Within CCSD(T)//ωB97X-D3(BJ), the gas-phase dissociative electron attachment e⁻ + LaH(vinyl)2 → La(vinyl)2⁻ + H (remark: not checked against measurements; spin-contaminated) is found to have a 0 K thermochemical threshold energy of 2.18 eV. SiH3I_ads → SiH2I_ads + H_ads on silicon-terminated TaSi2(10-12) was studied in r2SCAN+rVV10//rev-vdW-DF2 (remark: not checked against measurements), where its ΔE of reaction with adsorbates at infinite separation equals -1.21 eV. an Mg_Al + O_N complex at the (21-30)-plane 180° domain wall in wurtzite AlN (an IDB* with a kink every 2½ cells, whose step moves those kinks, charge 0, defect at (0.333, 0.667, 0) and (0.333, 0.667, -0.5) of the non-polar parent's cell, one defect per 82 Å² of wall) was studied in LDA on r2SCAN+rVV10 geometries (remark: not checked against measurements), where its defect-to-DW binding energy (positive means attraction) equals 0.091 eV and its abs(ΔE) between the two domains equals 0.490 eV. The reaction N-H* + Hf(NEtMe)4 → N-Hf(NEtMe)3* + HNEtMe (first ligand exchange) on Si(100)-(2×1), with one NH2 and one H on each dimer, and every NH2 on the same side of the row (1.18 nm² cell) was studied in ωB97M-V//r2SCAN+rVV10 (remark: r2SCAN+rVV10 missed its lab check on barriers; crowded by its periodic images), where its activation energy from the adsorbed state equals 0.49 eV, its ETS relative to separated reactants equals -0.58 eV and its reverse barrier from the adsorbed products equals 0.71 eV. Within B3LYP-D4/C-PCM, the aqueous reaction of H2SO4 with Si(NHSiH3)2F–NHSiH3 (a molecular model of silicon nitride) to cleave the Si–N linkage (3 further explicit waters, etchant at 1 mol/L, its parts already together, associative path) (remark: this method missed its lab check; another path, with a much lower barrier, may be taken instead; ωB97M-V's Si-N barriers are far below those from measured etch rates) is found to have a Gibbs free energy increase at 25 °C between the two points that define the ωB97M-V barrier of 23.8 kJ mol⁻¹. OH⁻ formation from gaseous AlCl(OH)2 by electron-induced ion-pair dissociation, leaving AlCl(OH)⁺ was studied in B2GP-PLYP-D3(BJ)//ωB97X-D3(BJ) (remark: not checked against measurements), where its 0 K thermochemical threshold energy equals 11.24 eV. the dissociation of adsorbed MoCl into adsorbed Mo and Cl on Mo(110) was studied in rev-vdW-DF2 (remark: this method missed its lab check), where its Ea from the adsorbed reactant equals 0.09 eV. Within ωB97X-D3(BJ), gaseous InH3(PMe3)⁺ (doublet, in loosely held pieces, cation of: trihydrido(trimethylphosphine)indium) is found to have a Hirshfeld charge on In of 0.44 e and a Hirshfeld spin population on the In atom of 0.71. Within LAK on r2SCAN geometries, an O atom (bonded to 1 In and 3 Zn; 2.58 Å from the defect) at an O vacancy holding one H (charge +1; as H on metal; the missing O was bonded to 3 In and 1 Zn; nearest metals Zn at 2.2 Å, In at 2.2 Å, In at 2.3 Å, In at 2.3 Å and Zn at 3.4 Å) in indium zinc oxide (amorphous, 2 In per 1 Zn) (remark: such values missed their lab check; a learned potential made the glass) is found to have a ¹⁷O QCC (C_Q) of 1.80 MHz. The interstitial-interstitial H–O complex in CuAl2 (copper dialuminide) in I4/mcm (θ phase structure, 96-site supercell) was studied in r²SCAN, where its pair separation r(H–O) for the most stable structure identified equals 2.90 Å. Within PBE0-D3(BJ)//ωB97X-D3(BJ), gaseous Hf(EtCp) (name: (ethylcyclopentadienyl)hafnium) (remark: not checked against measurements) is found to have an IP_vert of 5.82 eV and a vertical EA of 0.34 eV. P42/nmc tetragonal ZrO2, Gd on 6.25% of cation sites, compensating O vacancies on 1.56% of O sites (clamped to the polar phase's (111) plane at -3% biaxial strain, in its own lowest orientation, one quasi-random Zr30Gd2O63 cell) was studied in r²SCAN (remark: not checked against measurements; the tetragonal cell is distorted, and is tetragonal only on average; 4f levels left out), where its theoretical VBM–CBM gap (counting any defect levels) equals 4.40 eV. Within LDA on r2SCAN+rVV10 geometries, a substrate-free HfO2 film 4 cation layers thick, cut parallel to the (-101) plane of the monoclinic P21/c crystal (bare) (remark: not checked against measurements; the film left that phase as it relaxed, and what it became depends on the search) is found to have a surface excess energy per unit area relative to the parent crystal, averaged over both sides of 1.562 J/m², an E_rel (reference: bulk monoclinic P21/c) of 845.4 meV per cation and an absolute vacuum-level difference between the two surfaces of 0.00 eV. Within optB88-vdW//r2SCAN+rVV10, the reaction O-H* + Ti(NMe2)4 → O-Ti(NMe2)3* + HNMe2 (Ti(NMe2)4 = tetrakis(dimethylamido)titanium) at a full inhibitor layer of acetic acid (bound by AcOH + OH* → C2H3O2* + H2O; 4.1 per nm²), less one molecule per cell, on amorphous TiO2 with 4.1 OH per nm² (1.46 nm² cell) (remark: not checked against measurements; one patch of a glass that a learned potential made) is found to have a ΔE, separated reactants → adsorbed products of -2.43 eV and a reaction energy to the fully separated products, referenced to the separated reactants of -1.83 eV. the electron-attachment-induced cleavage of vapor-phase CH2Cl into neutral CH2 and the atomic chlorine anion was studied in r2SCAN-D4//ωB97X-D3(BJ) (remark: not checked against measurements), where its 0 K thermochemical threshold energy equals 0.47 eV. A molybdenum-site vacancy (V_Mo) in AlMo3 in Pm-3n was studied in r2SCAN + transition-state theory with r2SCAN vibrations (remark: this method missed its lab check on diffusion in compounds), where its log10 of the defect diffusion coefficient in cm²/s at 300 °C equals -15.8. Within r²SCAN, Mg at the Σ5 (310)[001] symmetric tilt grain boundary in fcc Cu (substituting for Cu, 1.24 solute atoms per nm²) is found to have a d_min(Mg-Cu) of 2.68 Å, a Bader-analysis charge state of the magnesium solute (negative = electrons gained) of 1.60 e and a GB expansion along the plane normal, referenced to the clean GB of 0.05 Å. An O atom (neighbours Ga at 1.87 Å (which has 3 O), In at 2.10 Å (5 O), Zn at 2.10 Å (5 O), Ga at 2.11 Å (5 O); 3.08 Å from the defect) at an O vacancy (charge +1; the missing O was bonded to 2 Ga and 1 Zn; nearest metals Ga at 1.7 Å, Zn at 1.9 Å, In at 2.8 Å, Ga at 2.8 Å and In at 3.4 Å) in amorphous InGaZnO4 (a-InGaZnO4) was studied in HSE06 on r2SCAN geometries (remark: a learned potential made the glass; this form is never the stable one in HSE06), where its s-like net spin within the atom's PAW radius equals 0.005 electrons and its atomic p spin population (PAW sphere) equals 0.056 electrons. Within r2SCAN + defect scattering theory, Pt2Si (diplatinum silicide) in I4/mmm (remark: not checked against measurements; spin-orbit coupling would change it) is found to have a vacancy resistivity per at.% of Pt in excess of stoichiometry, dilute limit, for vacant Si sites of 7.96 μΩ·cm. Within ωB97M-V//PBE0-D3(BJ), the gas-phase reaction Al(CH3)2F → Al(CH3)F + CH3 (remark: not checked against measurements) is found to have a ΔrH(298 K) of 357.6 kJ mol⁻¹. Within r²SCAN, V_O near the interface of SiO2 on Si0.75Ge0.25(001), Si0.75Ge0.25 lattice-matched in plane to Si (2.0 Å into the amorphous SiO2 from interface 1, total charge 0, reaction: Si-Si + H2O → Si-OH + H-Si) (remark: one path at one site in one model; not checked against measurements) is found to have an initial-state energy, EIS, with the lone neutral site and H2O in the gas phase as the energy zero of -0.19 eV, a transition-state energy relative to the isolated neutral site and gas-phase H2O of 0.88 eV and a formation energy of the final state from the neutral site and gas-phase H2O of -1.32 eV. An aluminum interstitial (Al_i) in CoSi2 (cobalt disilicide) in Fm-3m was studied in RPBE (remark: not checked against measurements), where its ΔEf relative to the most stable Al site (Co-rich limit set by E_f = 0 for a native defect) equals 1.20 eV, its ΔEf relative to the most stable Al site (Si-rich limit set by E_f = 0 for a native defect) equals 0.74 eV and its E_f − E_f,min for Al sites at mid-range chemical potentials equals 0.97 eV. Within r2SCAN+rVV10, Ti(OiPr)4 adsorbed on β-Si3N4(0001) with 6.0 OH and 6.0 NH per nm² (coverage 0.67 per nm², intact) (remark: the surface is metastable, as it has a lower form) is found to have a slab deformation energy of 0.44 eV, an E(adsorbate in adsorbed geometry) − E(relaxed free adsorbate) of 0.13 eV, an interaction energy of the deformed adsorbate and surface of -1.93 eV and a nonlocal dispersion contribution to the adsorption energy of -0.77 eV. The reaction O-H* + HfCl4 → O-HfCl3* + HCl at a full inhibitor layer of aniline (bound by aniline → C6H6N* + H*; 1.4 per nm²) on dried non-crystalline SiO2 featuring exposed, strained Si sites and free OH groups at an areal density of 1.4 nm⁻² (1.45 nm² cell) was studied in r2SCAN+rVV10 (remark: one patch of a glass that a learned potential made; the slab has a lower form), where its length of the reacting H–Cl bond in the transition-state structure equals 1.42 Å, its length of the reacting Hf–O bond in the transition-state structure equals 2.10 Å, its length of the reacting O–H bond in the transition-state structure equals 1.42 Å and its length of the reacting Hf–Cl bond in the transition-state structure equals 2.71 Å.